{"compound": "BiSbS2I2", "space_group": "P21/m, #11", "method": "r²SCAN+rVV10", "mass density [g cm⁻³]": 5.87, "formation energy with respect to competing phases [meV/atom]": 3, "cohesion energy [eV atom⁻¹]": 2.84}
{"compound": "NaTaKr2Cl6", "space_group": "Fm-3m, #225", "method": "r²SCAN+rVV10", "mass density [g cm⁻³]": 3.45, "cohesion energy [eV atom⁻¹]": 3.15}
{"compound": "AgCd2NbF6", "space_group": "P-31m, #162", "method": "r²SCAN+rVV10", "mass density [g cm⁻³]": 5.83, "formation energy with respect to competing phases [meV/atom]": 79, "cohesion energy [eV atom⁻¹]": 4.10, "electronic density of states at the Fermi level N(EF) [per eV per atom]": 0.09}
{"compound": "Li2SmCuAs2", "space_group": "P3m1, #156", "method": "r2SCAN", "mass density [g cm⁻³]": 6.09}
{"compound": "PbPoO3", "space_group": "R3c, #161", "method": "r2SCAN", "mass density [g cm⁻³]": 9.38, "cohesion energy [eV atom⁻¹]": 3.82}
{"compound": "LiLaBe4C4", "space_group": "P4/mmm, #123", "method": "r2SCAN", "mass density [g cm⁻³]": 4.23, "formation energy with respect to competing phases [meV/atom]": 163, "cohesion energy [eV atom⁻¹]": 5.22, "electronic density of states at the Fermi level N(EF) [per eV per atom]": 0.26}
{"compound": "Be(OH)2", "space_group": "P212121, #19", "method": "r²SCAN+D3", "mass density [g cm⁻³]": 1.97, "formation energy with respect to competing phases [meV/atom]": 1, "experiment": "density = 1.92 g/cm³ (behoite (β), natural mineral)"}
{"compound": "ThPtBi", "space_group": "F-43m, #216", "method": "PBE", "mass density [g cm⁻³]": 12.62, "formation energy with respect to competing phases [meV/atom]": 122, "cohesion energy [eV atom⁻¹]": 5.62, "electronic density of states at the Fermi level N(EF) [per eV per atom]": 1.15}